Q: What does harmonic transition-state theory on r²SCAN+rVV10//rev-vdW-DF2 give for the elementary step CH$_2$CCH* → CH$_2$C* + CH* on TiN(100) with mixed N/Ti termination (remark: the same calculation in rev-vdW-DF2 missed its lab check on barriers)?
A: The log10 k$_f$(200 °C) in s⁻¹ is -10.5, the log10 k$_f$(300 °C) in s⁻¹ is -6.7, the log10 k$_f$(400 °C) in s⁻¹ is -4.0 and the log10 k$_b$ (s⁻¹ per site, unit coverages) at 300 °C is 8.6.

Q: What does DFT-r2SCAN give for copper on Co sites in the B20 CoSi(001) / Ti-terminated TiN(111) coincidence interface (substituting on the most compressed Co site, one solute atom per 1.15 nm², matched at 6:15 surface cells, rotated by 0°, TiN strained by 1.5% and -2.4%) (remark: not checked against measurements; an idealized interface, with no sites tried inside the TiN; the host has moments that may be an artifact; the interface was relaxed in a higher electronic state)?
A: The bulk-to-segregation-site energy difference for the solute, substitutional in bulk CoSi as reference (negative = exothermic segregation) is 0.11 eV.

Task: estimate the PBE0-D3(BJ)//ωB97X-D3(BJ) result for gaseous TiCl2(OH)2 (name: dichlorodihydroxotitanium) (remark: not checked against measurements).
Answer: vertical ionization potential 10.97 eV, IP_ad 10.39 eV, vertical first electron affinity 1.07 eV, adiabatic electron affinity (AEA) 1.79 eV and vertical electron detachment energy of the anion 2.44 eV

Q: What does RPBE on rescaled rev-vdW-DF2 geometries give for S_Al in IrAl(110) (top surface layer, Al/Ir-terminated) (S relaxes off the site) (remark: the same calculation in rev-vdW-DF2 missed its lab check on pure metals)?
A: The substitution energy of S for Al (S referenced to gas-phase H$_2$S minus H$_2$, Al to solid Al) is 1.61 eV and the impurity segregation energy, E(this site) − E(same site type 4.4 Å deep) is -3.04 eV.

Task: estimate the r²SCAN-D4//ωB97X-D3(BJ) result for the loss of O⁻ from CO(OH)$_2$ on gas-phase electron attachment to leave neutral C(OH)$_2$ (parent molecule: carbonic acid) (remark: not checked against measurements).
Answer: thermochemical onset at 0 K 5.41 eV

Task: estimate the DFT (LDA) result for rutile-phase TiO$_2$ containing 2 Y in place of Ti and 1 vacant O site per 8 formula units (lowest arrangement found, (001) film at +2% biaxial strain, space group Imm2, the ideal rutile cell's axes a ≤ b, single domain at 0 K and fixed strain) (remark: the same calculation in r2SCAN+rVV10 missed its lab check; undoped rutile TiO2 comes out much too soft).
Answer: lowest principal static dielectric constant 13.6, second-largest eigenvalue of the total (electronic + ionic) dielectric tensor 35.6 and largest principal static dielectric constant 52.7

Q: What does scalar-relativistic LDA give for an isolated system of one neutral aluminum atom and one neutral platinum atom (lowest electronic state found, spin-unrestricted) (remark: unlike r2SCAN's)?
A: The number of spin-up minus spin-down electrons with the atoms 0.5 Å apart is 1 and the number of spin-up minus spin-down electrons with the atoms 1 Å apart is 1.

Q: What does r²SCAN+rVV10 give for the reaction [C2H5O]* + Hf(NMe2)4 → NMe2* + [C2H5O]Hf(NMe2)3 (Hf(NMe2)4 = tetrakis(dimethylamido)hafnium) at a full inhibitor layer of ethanol (bound by EtOH + OH* → C2H5O* + H2O; 4.1 per nm²), less one molecule per cell, on a-TiO$_2$ (4.1 OH/nm²) (1.46 nm² cell) (remark: not checked against measurements; in the adsorbed product the ligand only bridges to the surface; one patch of a glass that a learned potential made)?
A: The ΔE, separated reactants → adsorbed products is -1.63 eV.

Q: What does HSE06-D3(BJ)//r²SCAN+rVV10 give for the reaction Hf* + 2 BCl3(g) → [2 B in Hf's place, with 2 Cl adsorbed]* + HfCl4(g) at a top Hf atom (originally bonded to 6 O) on unmodified ($\bar{1}$11) face of monoclinic-phase HfO$_2$ (1.31 nm² cell) (remark: not checked against measurements)?
A: The ΔE$_{rxn}$ of the conversion is -4.79 eV.

Task: estimate the scalar-relativistic r²SCAN result for an isolated system of one neutral vanadium atom and one neutral copper atom (lowest electronic state found, positive if the Cu end is positive).
Answer: dipole at 1.1 Å internuclear separation -4.62 D, dipole at 1.2 Å internuclear separation -4.40 D, dipole at 1.3 Å internuclear separation -4.20 D, dipole at 1.4 Å internuclear separation -3.94 D, dipole at 1.5 Å internuclear separation -3.66 D and dipole at 1.6 Å internuclear separation -3.38 D

Task: estimate the transition-state theory on optB88-vdW//r²SCAN+rVV10 (no better than guessing on published processes) result for the initial uptake of tetrakis(dimethylamido)hafnium after the inhibitor isopropanol (100 Pa; a full layer wherever it stays) on bare W(110) versus amorphous Si3N4 with 4.3 NH2 and 4.3 NH per nm² (precursor at 10 Pa) (remark: r2SCAN+rVV10 missed its lab check on sticking probabilities; first steps on ideal surfaces, not a film's selectivity; one patch of a glass that a learned potential made; the slab has a lower form; this approach missed its lab check on selectivity; uptake on Si3N4 is rough; uptake on W(110) may be too low).
Answer: log10 of the W(110)/Si$_3$N$_4$ uptake rate ratio at 150 °C -18.3, log10 of the W(110)/Si$_3$N$_4$ uptake rate ratio at 250 °C -15.2 and log10 of the W(110)/Si$_3$N$_4$ uptake rate ratio at 350 °C -12.7

Q: What does rev-vdW-DF2 give for Si$_2$Cl$_6$ adsorbed on Si-terminated IrSi(011) (axes b < a < c) (remark: this method missed its lab check on binding energies)?
A: The harmonic free energy of adsorption at 10 Pa and 200 °C is 0.74 eV, the harmonic free energy of adsorption at 10 Pa and 300 °C is 1.00 eV and the harmonic free energy of adsorption at 10 Pa and 400 °C is 1.25 eV.

Task: estimate the DFT-r2SCAN result for the Σ83 (119)/[1$\bar{1}$0] symmetrical tilt grain boundary of face-centered cubic Au (remark: a lower structure may exist; may depend on the cell's size).
Answer: radius of the largest interstitial hole, to the nearest nucleus 2.20 Å

Task: estimate the r²SCAN+rVV10 result for a Pca2_1 Hf$_{0.5}$Zr$_{0.5}$O$_2$ (101) slab in vacuum (4 cation layers) (polar axis c, Hf and Zr in alternate planes, with 3 H2O taken up on each face and 1 × (H⁺ taken off on the positive face and H⁺ added on the negative face) per 37 Å² cell) (remark: the same calculation in HSE06 missed its lab check; sensitive to the arrangement of H; the k-mesh can miss a band edge).
Answer: E$_{vac}$ − E$_{VBM}$(bulk) at the positive polar surface 6.80 eV and ionisation energy from the bulk band edge (polarisation's negative face) 5.67 eV

Task: estimate the r²SCAN + T-matrix and Boltzmann transport result for a substitutional arsenic atom in c-elemental silicon (charge +1, no free-carrier scattering, 1e20 defects/cm³) (remark: this method missed its lab check on dopants that give free carriers).
Answer: mean inverse phonon lifetime at 1 THz from defect-induced force-constant changes alone 0.00080 ns⁻¹, mean inverse phonon lifetime at 1.5 THz from defect-induced force-constant changes alone 0.0062 ns⁻¹, mean inverse phonon lifetime at 2 THz from defect-induced force-constant changes alone 0.028 ns⁻¹, mean inverse phonon lifetime at 3 THz from defect-induced force-constant changes alone 0.30 ns⁻¹, mean inverse phonon lifetime at 4 THz from defect-induced force-constant changes alone 3.6 ns⁻¹ and mean inverse phonon lifetime at 6 THz from defect-induced force-constant changes alone 2.5 ns⁻¹

Q: What does optB88-vdW//rev-vdW-DF2 give for the reaction Al(CH3)Cl2* → Al(CH3)Cl* + Cl* on Al-terminated γ-TiAl(110) (remark: the same calculation in rev-vdW-DF2 missed its lab check)?
A: The E$_a$ from the adsorbed reactant is 0.23 eV and the E$_{TS}$ − E(gas-phase reactant) is -1.50 eV.

Task: estimate the HSE06 on r²SCAN geometries result for an H atom (of a hydroxyl; nearest O at 0.973 and 2.14 Å; its O has In at 2.15 Å (which has 5 O), In at 2.20 Å (6 O), Zn at 2.27 Å (5 O)) at interstitial H (charge +1; as a hydroxyl; nearest metals Zn at 2.3 Å, In at 2.4 Å, In at 2.5 Å, Zn at 2.6 Å and In at 3.0 Å) in a-InGaZnO (In:Ga:Zn = 5:1:6) (remark: such values missed their lab check, which had only other elements; a learned potential made the glass).
Answer: ²H quadrupole coupling constant C_Q 0.273 MHz and quadrupolar asymmetry 0.02

Q: What does ωB97M-V//ωB97X-D3(BJ) give for cleavage of free SnOCl$_2$⁺ into SnOCl and Cl with the charge retained on the Cl fragment (remark: not checked against measurements)?
A: The ΔE$_{diss}$(0 K) is 5.92 eV.

Task: estimate the rev-vdW-DF2 on r²SCAN+rVV10 geometries result for one CO2 molecule in non-crystalline SiC hydrogenated to 42 at.% H (cell formula Si$_{40}$C$_{44}$H$_{60}$) (at one cell's lowest site, centred 1.94 Å from the nearest atom of the undisturbed glass, closest contact C to H 2.09 Å) (remark: not checked against measurements; the glass is a bond-switching model; for the intact gas, which may also react with the glass).
Answer: solution energy E$_{sol}$ (gas-phase reference, negative = bound) 0.65 eV

Task: estimate the r²SCAN+rVV10 result for MeOH adsorbed on bare cubic TaN(100), distorted (coverage 0.65 per nm², intact) (remark: the thin slab distorts; the surface is metastable, as it has a lower form).
Answer: minimum O-Ta distance between adsorbate O and surface Ta 2.23 Å, largest C-O bond length change upon adsorption 0.019 Å, largest O-H bond length change upon adsorption 0.018 Å and largest C-H bond length change upon adsorption -0.007 Å

Q: What does r²SCAN+rVV10 give for one Ar atom in vitreous Al$_3$O$_3$N (at one cell's lowest site, centred 2.14 Å from the nearest atom of the undisturbed glass, closest contact Ar to Al 2.49 Å, at rest) (remark: a learned potential made the glass; bonds of the glass change)?
A: The net atomic charge on Ar (Bader) is -0.07 e, the Δr$_{max}$ of the host atoms is 0.57 Å and the strain energy of the glass network is 0.65 eV.

Q: What does DFT-r2SCAN give for an In atom (bonded to 5 O; 2.73 Å from the defect) at interstitial H (charge +1; as a hydroxyl; nearest metals In at 2.6 Å, In at 2.7 Å, In at 2.7 Å, Zn at 2.7 Å and Zn at 3.6 Å) in low-density a-InGaZnO$_4$ (ρ = 5.24 g/cm³) (remark: such values missed their lab check, which had only other elements; a learned potential made the glass)?
A: The ¹¹⁵In quadrupolar coupling constant C_Q is 202 MHz and the quadrupolar asymmetry is 0.61.

Q: What does DFT-PBEsol give for randomly placed interstitial C atoms in NiSi2 in Fm-3m (12.1 per 100 lattice sites) (remark: the lattice partly rebuilt itself on relaxing; a cell changed shape, which a film might not allow)?
A: The typical nearest-neighbour C–C separation is 3.13 Å, the typical nearest-neighbor distance from C to Ni is 1.97 Å, the typical nearest-neighbor distance from C to Si is 1.85 Å, the typical nearest-neighbour Ni–Ni separation is 3.46 Å, the typical nearest-neighbor distance from Ni to Si is 2.26 Å and the typical nearest-neighbour Si–Si separation is 2.51 Å.

Q: What does DFT (LDA) give for layered hexagonal (held flat) AlN with Mg on 4.17% of the cation sites and V on 2.08% of the cation sites (stress-free, one quasi-random Al45Mg2VN48 cell) (remark: not checked against measurements)?
A: The lattice constant a is 3.286 Å and the c-axis lattice constant is 4.113 Å.

Task: estimate the r²SCAN+rVV10 result for an N atom (in N2; bonded to N) of reacted N2O (split into N2 (on Ni) and O (on Al and Ni)) on bare NiAl(110) surface (coverage 1.08 per nm²) (remark: other products may be lower).
Answer: d_N-N 1.11 Å and vertical offset Δz from the highest non-H atom of the pre-adsorption surface 3.0 Å

Task: estimate the r²SCAN-D4//ωB97X-D3(BJ) result for a gas-phase ligand-exchange intermediate (reactants CoCl$_2$ + Al(CH$_3$)$_3$, products Co(CH$_3$)Cl + Al(CH$_3$)$_2$Cl) (quartet, with both the old and the new bonds) (remark: not checked against measurements).
Answer: relative enthalpy ΔH at 298 K (isolated reactants taken as zero) -135.5 kJ mol⁻¹

Q: What does ωB97M-V//ωB97X-D3(BJ) give for gaseous SiMe(OEt)2 (name: diethoxo(methyl)silicon) (remark: not checked against measurements)?
A: The vertical ionization potential is 7.13 eV, the IP_ad is 5.62 eV, the vertical first electron affinity is 0.50 eV, the adiabatic electron affinity (AEA) is 1.27 eV and the vertical electron detachment energy of the anion is 2.00 eV.

Q: What does r²SCAN+rVV10 give for the reaction HfCl4 → HfCl3* + Cl* at a full inhibitor layer of CF3COOH (bound by CF3COOH → C2OF3* + O* + ½ H2; 3.4 per nm²), less one molecule per cell, on clean (110) facet of W (1.48 nm² cell) (remark: not checked against measurements; an unconfirmed saddle)?
A: The apparent barrier (transition state vs. separated reactants) is -1.83 eV and the inhibitor-induced shift in transition-state energy (inhibited minus uninhibited surface, each at its best site) is 1.19 eV.

Task: estimate the rev-vdW-DF2 with spin-orbit coupling result for 4-layer MoSe$_2$ with AbA BcB AbA BcB stacking (sites lettered from the bottom, anions in capitals, doped by two symmetric gates, carriers at 300 K, atoms held fixed) (remark: not checked against measurements; rough if the carriers fill a light pocket).
Answer: Fermi level position with respect to the VBM for 3×10¹³ holes/cm² -55 meV, Fermi level position with respect to the VBM for 1×10¹³ holes/cm² -9 meV, Fermi level position with respect to the VBM for 0.3×10¹³ holes/cm² 30 meV, E$_F$ relative to the CBM (n$_s$ = 0.3×10¹³ cm⁻²) -62 meV, E$_F$ relative to the CBM (n$_s$ = 1×10¹³ cm⁻²) -28 meV and E$_F$ relative to the CBM (n$_s$ = 3×10¹³ cm⁻²) 7 meV

Q: What does transition-state theory on optB88-vdW//r²SCAN+rVV10 give for the reaction O-[C6H12BO2]* + MoCl5 → O-MoCl4* + [C6H12BO2]Cl at a full inhibitor layer of pinacolborane (bound by HBpin + H* → BC6H12O2* + H2; 2.8 per nm²), less one molecule per cell, on amorphous SiO2 with 4.1 OH per nm² (1.45 nm² cell, gas at 10 Pa) (remark: not checked against measurements; one patch of a glass that a learned potential made; the slab has a lower form; with estimated vibrations)?
A: The common logarithm of the net per-site reaction rate in s⁻¹ at 250 °C, competition from other reactions ignored is -9.7, the common logarithm of the net per-site reaction rate in s⁻¹ at 400 °C, competition from other reactions ignored is -7.7 and the common logarithm of the net per-site reaction rate in s⁻¹ at 550 °C, competition from other reactions ignored is -6.4.

Task: estimate the DFT-r2SCAN result for off-center F_Ta in cubic elemental tantalum in Im$\bar{3}$m (remark: not checked against measurements).
Answer: ΔE$_f$ relative to the most stable F site 1.24 eV

Task: estimate the ωB97M-V//ωB97X-D3(BJ) result for the reactant complex of the gas-phase ligand exchange Ta(CH3)3Cl2 + SiH2Cl2 → Ta(CH3)2Cl3 + SiH2ClCH3 (singlet) (remark: not checked against measurements).
Answer: relative enthalpy ΔH at 298 K (isolated reactants taken as zero) -12.8 kJ mol⁻¹